formula, space group, method, remark, density [g/cm³]
TiRh₂Sn₂, Pmmn, DFT (r2SCAN), -, 8.87
Sn₂SiF₈, C2/m, r2SCAN+rVV10, -, 4.18
Sb₃Se₄, R3̄m, r2SCAN+rVV10, elastically unstable, 5.97
Sc₃RhN, Cmcm, DFT (r2SCAN), elastically unstable, 5.18